DFT results

Formula, Symmetry, System, Method, Remark, Surface energy σ [J/m^2]
La₃RhPt₂Sn₃(10-10) slab, P-62m, 6.6 Å film, DFT-HSE06, doubtful: it includes the strain energy of another functional's geometry, 1.2
LaFeSi₂(001) slab, Cmcm, 10.0 Å film, DFT-r2SCAN, doubtful: it includes the strain energy of another functional's geometry, 1.4